First-principles data

r2SCAN meta-GGA gives Y2WCrC3 in Cm, No. 8 an average Bader charge of Y of 1.73 e, an average Bader charge of W of 0.94 e, an average Bader charge of Cr of 1.01 e and an average Bader charge of C of -1.80 e.
r2SCAN meta-GGA gives Sc3Ni3Zn in Cmcm, No. 63 an average Bader charge of Sc of 1.48 e, an average Bader charge of Ni of -1.33 e and an average Bader charge of Zn of -0.44 e.
r2SCAN+rVV10 gives CsRbMgBr4 in P21/m, No. 11 an average Bader charge of Cs of 0.86 e, an average Bader charge of Rb of 0.85 e, an average Bader charge of Mg of 1.68 e and an average Bader charge of Br of -0.85 e.
r2SCAN+U gives Na2NiF5 in C2/c, No. 15 an average Bader charge of Na of 0.91 e, an average Bader charge of Ni of 1.75 e and an average Bader charge of F of -0.71 e.